Formula  Symmetry  Functional  Shear modulus [GPa]  Young's modulus [GPa]
Pt2Cu3Be12Ge  Imm2  DFT-r2SCAN  121  288